Simulation summary

We ran PBEsol+D3(BJ) on AlGa5N2P4 (Cm, no. 8) (-3% [010] uniaxial strain) (remark: doubtful: the gap is so narrow that the bands may be crossed or inverted) and found that its computed E_g^dir is 0.100 eV.

We ran DFT-r2SCAN on a sheet of PtPdSe2S2 (+1.5% uniaxial strain along a shortest lattice vector) and found that its computed E_g^dir is 1.633 eV.

We ran DFT (LDA) on Hg2S3Zn (C2, no. 5) (lattice parameters set to Hg2ZnSe3 values) and found that its computed E_g^dir is 1.250 eV.

We ran DFT-r2SCAN on AuLiTe4 (P2/c, no. 13) (lattice parameters set to AuAgTe4 values) and found that its computed E_g^dir is 0.819 eV.

When elpasolite AlF6NaRb2 (Fm-3m, no. 225) is calculated with PBE0@PBE, the computed E_g^dir is 10.28 eV.

When LiInO2 (P4/mmm) (started as P4/mmm) is calculated with HSEsol (remark: doubtful: the gap is so narrow that the bands may be crossed or inverted), the computed E_g^dir is 0.492 eV.

When F5P (P6_3/mmc, no. 194) (applied [1-100]–[0001] shear of +4.5%) is calculated with rev-vdW-DF2, the computed E_g^dir is 7.008 eV.

When STeZn2 (P3m1, no. 156) (at 1.5 gigapascals) is calculated with HSE06@PBE, the computed E_g^dir is 1.036 eV.

We ran B3LYP on Bi2Ge2Te5 (Cm, no. 8) and found that its computed E_g^dir is 0.742 eV.

We ran HSE06@PBE on BiAlO3 (R3m) (-2% biaxial strain in the (0001) plane) and found that its computed E_g^dir is 3.998 eV.

We ran DFT-PBEsol on Cd2HgS2Se (P3m1, no. 156) (-2.4% biaxial strain parallel to (0001)) (remark: doubtful: the gap is so narrow that the bands may be crossed or inverted) and found that its computed E_g^dir is 0.111 eV.

When GaBNAs (Pmn21) (on the lattice of GaBNP) is calculated with DFT-HSE06, the computed E_g^dir is 1.899 eV.